Computed values

NbCuO$_3$ (space group R$\bar{3}$) was studied in DFT-PBEsol, where its E$_{form}$ equals -1.96 eV per atom. GaCoTi$_2$ (space group P4/mmm) was studied in AM05 (remark: doubtful: it includes the strain energy of another functional's geometry), where its E$_{form}$ equals -0.43 eV per atom. Within DFT-HSE06, Ga$_4$V$_2$Zr (space group I4/mmm) is found to have an E$_{form}$ of -0.49 eV per atom. Within vdW-DF-C09, Ni$_2$ZrLaGe$_2$ (space group P$\bar{3}$m1) (remark: doubtful: it includes the strain energy of another functional's geometry) is found to have an E$_{form}$ of -0.79 eV per atom.